C(O) in η-Cu₃Ti₃O (1 out of 4) was studied in vdW-DF-cx (remark: doubtful: it includes the strain energy of another functional's geometry), where its substitutional energy equals 3.59 eV.
Pd(Ge) in monoclinic Sr₂GeO₄ (No. 14) (1 out of 4) was studied in HSE (remark: doubtful: it includes the strain energy of another functional's geometry), where its substitutional energy equals 7.18 eV.
Within r²SCAN, Na substituting for Ti in B11 TiAu (P4/nmm) (1 in 16) is found to have a substitutional energy of 2.50 eV.
Within HSE, La(Sr) in tetragonal Cu₂Ca₂Sr (No. 127) (1 out of 6) (remark: doubtful: it includes the strain energy of another functional's geometry) is found to have a substitutional energy of -0.20 eV.
Within r²SCAN+rVV10, Zn(Cu) in orthorhombic Al₃Cu₂Ba (No. 63) (1 out of 8) is found to have a substitutional energy of 0.25 eV.
Si(As) (next to 4 In) in orthorhombic Ga₂In₅P₅As₂ (No. 44) (1 out of 4) was studied in r²SCAN (remark: doubtful), where its substitutional energy equals 1.68 eV.
Cs(Rb) in monoclinic ZrAg₂Rb₂Se₂Te₂ (No. 5) (1 out of 8) was studied in GGA-PBEsol (remark: doubtful: it includes the strain energy of another functional's geometry), where its substitutional energy equals -0.10 eV.
Cs(Rb) in monoclinic RbPO₃ (No. 14) (1 out of 8) was studied in PET-OMat-S (machine-learned potential) (remark: doubtful: the cell isn't fully relaxed), where its substitutional energy equals 0.01 eV.
Au(Zn) (site 3 of 3) in tetragonal Zn₄PdCa₂Si₃ (No. 115) (1 out of 12) was studied in r²SCAN+SOC (remark: doubtful: it includes the strain energy of another functional's geometry), where its substitutional energy equals -0.38 eV.
Ir(Co) in orthorhombic Al₆Rh₂CoRu₃ (No. 65) (1 out of 4) was studied in r²SCAN, where its substitutional energy equals -1.28 eV.
Zn(Nb) in ferroelectric NbLiO₃ (1 out of 8) was studied in HSE (remark: doubtful: it includes the strain energy of another functional's geometry), where its substitutional energy equals 11.13 eV.
Within r²SCAN, Pt(Ag) in rhombohedral Bi₂Ag₃Rb₂Cs (No. 166) (1 out of 12) is found to have a substitutional energy of 0.52 eV.